Computed values

rev-vdW-DF2 gives Ag$_2$AuSn in C2/m an electronic DOS in a window of about ±0.4 eV centered on the Fermi energy of 0.302 states/eV per atom.

GGA-PBEsol gives AuCuLu$_{10}$ in I4/mmm an electronic DOS in a window of about ±0.4 eV centered on the Fermi energy of 1.247 states/eV per atom.

GGA-PBEsol predicts that Mo$_2$N$_2$TaW in P4mm has an electronic DOS in a window of about ±0.4 eV centered on the Fermi energy of 0.335 states/eV per atom and an ω$_{max}$(Γ) of the simulation cell of 616.5 1/cm.

r²SCAN predicts that AgAu$_4$Ba$_2$MgZn$_4$ in C2/m has an electronic DOS in a window of about ±0.4 eV centered on the Fermi energy of 0.414 states/eV per atom.

AM05 predicts that W2Al2S5O3 in Imm2 (remark: doubtful) has an electronic DOS in a window of about ±0.4 eV centered on the Fermi energy of 0.268 states/eV per atom.

N12 gives Hf3V3C2N4 in P3m1 (on the lattice of Ti3V3C2N4) an electronic DOS in a window of about ±0.4 eV centered on the Fermi energy of 0.412 states/eV per atom.

r²SCAN predicts that Ag$_2$RuSc$_3$ in P4/mmm has an electronic DOS in a window of about ±0.4 eV centered on the Fermi energy of 0.655 states/eV per atom.

HSE12+SOC predicts that Mg$_2$O$_6$ScW in C2/m has an electronic DOS in a window of about ±0.4 eV centered on the Fermi energy of 0.197 states/eV per atom.

r²SCAN+rVV10 predicts that Nb2Ni4Al3Ge3 in I4/mmm has an electronic DOS in a window of about ±0.4 eV centered on the Fermi energy of 0.317 states/eV per atom.

r²SCAN gives Zr2Pd in Fmmm an electronic DOS in a window of about ±0.4 eV centered on the Fermi energy of 0.666 states/eV per atom.

GGA-PBEsol predicts that Fe$_3$La$_2$Si$_6$Y in C2/m has an electronic DOS in a window of about ±0.4 eV centered on the Fermi energy of 0.738 states/eV per atom, a shear modulus (VRH average) of 58.90 GPa, an E$_{Hill}$ of 153.4 GPa, an ω$_{max}$(Γ) of the simulation cell of 387.8 1/cm, a mixing enthalpy with respect to R$\bar{3}$m LaFeSi$_2$ and R$\bar{3}$m YFeSi$_2$ of 12.20 meV/atom and a Hill-averaged Poisson ratio of 0.302.

HSE gives PdPt$_3$Te$_4$ in C2/m an electronic DOS in a window of about ±0.4 eV centered on the Fermi energy of 0.419 states/eV per atom, an ω$_{max}$(Γ) of the simulation cell of 165.0 1/cm and a mixing enthalpy with respect to P63/mmc PdTe and P63/mmc PtTe of -11.18 meV/atom.